Task: estimate the ωB97X-D3(BJ) result for gaseous TaCl5(PMe3) (name: pentachloro(trimethylphosphine)tantalum).
Answer: ∠(Cl–Ta–P)_max 175 °